DFT results

PBE gives K1 La1 O6 Sn2 in P4/mmm a volume of 13.9 Å3/atom.
PET-MAD-S 1.6 (machine-learned potential) gives ordered Sn0.25Si0.25Ge0.5 in P-4m2 a volume of 24.9 Å3/atom.
PBEsol gives LaYN2 in P4/mmm a volume of 16.3 Å3/atom.
PBE predicts that ordered HgTe0.75Se0.25 in P-43m has a volume of 35.2 Å3/atom.